- RuFe intermetallic [Pm-3m], (110) slab, 6.3-Å-thick slab: MACE-MPA-0 (machine-learned potential) E_surf 2.17 J m-2
- CoNi6 intermetallic [C2/m], (100) slab, 9.9-Å-thick slab: PET-OMat-S (machine-learned potential) E_surf 2.33 J m-2